Pt<sub>7</sub>Pd<sub>2</sub>Ca<sub>2</sub>Sr (R-3m) / r2SCAN / heat of formation -0.83 eV atom⁻¹
Mo<sub>4</sub>W<sub>3</sub>V<sub>4</sub> (I4/mmm) / r2SCAN / heat of formation -0.10 eV atom⁻¹